Simulation summary

## (112̄0) delafossite GaCuO₂ surface [R3̄m], slab thickness = 4.5 Å
optB88-vdW results
remark: doubtful: it includes the strain energy of another functional's geometry
surface formation energy: 1.26 J/m^2

## ZrSiC2 [R3m], (11-20) surface, 8.2 Å film
DFT (LDA) results
remark: doubtful: it includes the strain energy of another functional's geometry
surface formation energy: 1.63 J/m^2

## CoNiB2 [Pmn21], (100) surface, 5.9 Å film
DFT (LDA) results
remark: doubtful: it includes the strain energy of another functional's geometry
surface formation energy: 3.43 J/m^2

## (010) NbAlO₄ surface [Pbcn], slab thickness = 5.6 Å
DFT-PBE results
remark: doubtful: it includes the strain energy of another functional's geometry
surface formation energy: 0.63 J/m^2

## MgSiO3 [C2/m], (100) surface, 20.7 Å film
DFT-PBE results
remark: doubtful: it includes the strain energy of another functional's geometry
surface formation energy: 0.84 J/m^2

## (101̄0) PdMnGe surface [P6̄2m], slab thickness = 16.0 Å
DFT-PBE results
remark: doubtful: it includes the strain energy of another functional's geometry
surface formation energy: 1.20 J/m^2

## (100) PdFeZrSi₂ surface [I4̄m2], slab thickness = 7.7 Å
DFT-PBEsol results
remark: doubtful: it includes the strain energy of another functional's geometry
surface formation energy: 2.31 J/m^2

## Zr2VN3 [P-3m1], (10-10) surface, 5.4 Å film
DFT-PBEsol results
remark: doubtful
surface formation energy: 2.39 J/m^2

## TiNiAl4 [Amm2], (010) surface, 3.9 Å film
rSCAN results
remark: doubtful: it includes the strain energy of another functional's geometry
surface formation energy: 1.52 J/m^2

## (010) Mo₅Nb surface [Cmmm], slab thickness = 4.5 Å
DFT-PBEsol results
surface formation energy: 2.92 J/m^2

## (112̄0) ordered ZnS₀.₇₅Te₀.₂₅ surface [P3m1], slab thickness = 3.9 Å
DFT-r2SCAN results
remark: doubtful: it includes the strain energy of another functional's geometry
surface formation energy: 0.28 J/m^2

## (110) CrWN₂ surface [I4mm], slab thickness = 3.9 Å
DFT-PBE results
remark: doubtful
surface formation energy: 1.29 J/m^2